Calculated properties

According to r2SCAN, a ScSe/4H-SiC(0001) Schottky contact has an interface energy of 1.33 J/m².

At the r2SCAN level, YAg on AlGaAs2(001) shows an interface energy of -0.99 J/m².

At the r2SCAN level, Cr on Ge(110) shows an interface energy of 1.45 J/m².

According to r2SCAN, La3Sn7 on Si(111) has an interface energy of 0.22 J/m².

At the r2SCAN level, an AuPb2/β-Ga2O3(001) Schottky contact shows an interface energy of 1.27 J/m².

According to r2SCAN, a HfSn/ZnSe(001) Schottky contact has an interface energy of 0.01 J/m².

According to r2SCAN, a VNi3/AlGaN2(000-1) Schottky contact has an interface energy of 1.94 J/m².

At the r2SCAN level, a ZrAl3/SiGe(110) Schottky contact shows an interface energy of 0.94 J/m².

At the r2SCAN level, ScIn3 on O-terminated diamond(111) shows an interface energy of -4.87 J/m².

According to r2SCAN, a LuB2/3C-SiC(100) Schottky contact has an interface energy of 2.35 J/m².

At the r2SCAN level, a VIr3/GaN(000-1) Schottky contact shows an interface energy of 2.03 J/m².

According to r2SCAN, a Hf5Ga3/6H-SiC(0001) Schottky contact has an interface energy of 1.40 J/m².

At the r2SCAN level, a Na/Si(110) Schottky contact shows an interface energy of 0.45 J/m².

According to r2SCAN, α-FeSi2 on InAlAs2(110) has an interface energy of 1.69 J/m².

At the r2SCAN level, Ti2N on ZnS(110) shows an interface energy of 0.19 J/m².

At the r2SCAN level, a PdSn/β-Ga2O3(001) Schottky contact shows an interface energy of 1.49 J/m².